Calculated properties

thermal ALD cycle MoO2I2 / purge / Al(CH3)3 / purge for Mo on Mo(111), doses: 10 Pa for 2 s then 100 Pa for 10 s, with 5 s purges | a mean-field microkinetic model on optB88-vdW//rev-vdW-DF2 (worse than guessing on published processes) (remark: this model missed its lab check; a real surface may go on oxidising; saturation is unsure, as dense layers rebuild the surface; no growth of Mo, with solid Al2O3 favoured; that may be false, as this functional puts deposition too far uphill; the precursor alone deposits more if its residues can form a compound) | net Mo growth per cycle (300 °C): 0.00 atoms/nm² | net Mo growth per cycle (400 °C): 0.00 atoms/nm²
thermal MoSi2 ALD on the Si termination of hexagonal MoSi2(10-11) with MoF6 in the first half-cycle and Si3H8 in the second, doses: 10 Pa for 2 s then 100 Pa for 10 s, with 5 s purges | a mean-field microkinetic model on RPBE//rev-vdW-DF2 (worse than guessing on published processes) (remark: this model missed its lab check; some by-products' volatility is assumed; saturation is unsure, as dense layers rebuild the surface; no growth of MoSi2; that may be false, as this functional puts deposition too far uphill) | net Mo growth per cycle (100 °C): 0.00 atoms/nm² | net Si growth per cycle (100 °C): 0.00 atoms/nm² | net Mo growth per cycle (200 °C): 0.00 atoms/nm² | net Si growth per cycle (200 °C): 0.00 atoms/nm² | net Mo growth per cycle (300 °C): 0.00 atoms/nm² | net Si growth per cycle (300 °C): 0.00 atoms/nm²